Computed values

formula & system & theory & remark & result \\
\hline
model native CuO_x surface (Cu$_2$O(100), 5.6 bridge-bonded OH per nm²) relative to an amorphous SiO$_2$ surface (4.1 OH per nm²) & initial uptake of HfCl4 after the inhibitor (dimethylamino)trimethylsilane (100 Pa; a layer with a one-molecule gap in each cell wherever it stays), under 10 Pa of precursor & transition-state theory on rev-vdW-DF2//r²SCAN+rVV10 (no better than guessing on published processes) & this method missed its lab check on sticking probabilities; first steps on ideal surfaces, not a film's selectivity; one patch of a glass that a learned potential made; the slab has a lower form; this approach missed its lab check on selectivity; uptake on SiO2 may be too high & decimal log of the ratio of uptake rates on oxidized Cu and on SiO$_2$ at 150 °C 2.9 \\
gas-phase ligand-exchange reaction AlF$_3$ + SiCl$_4$ → AlClF$_2$ + SiCl$_3$F & - & ωB97M-V//ωB97X-D3(BJ) & not checked against measurements & Δ‡H at 298 K (singlet PES, referenced to separated reactants) 2.9 kJ/mol \\